Calculated properties

AlN (aluminium nitride), aluminum-site gold (AuAl), charge +2, spin 1, about C3v symmetry, nucleus: N with 3 Al at 1.89 to 1.92 Å and 1 Au at 2.09 Å, with the most spin, mean of 3 alike by HSE => principal ¹⁴N hyperfine value (smallest in size) -1.98 MHz, principal ¹⁴N hyperfine value (middle in size) -6.26 MHz, principal ¹⁴N hyperfine value (largest in size) 22.6 MHz, core-polarization part of the isotropic ¹⁴N hyperfine coupling -10.8 MHz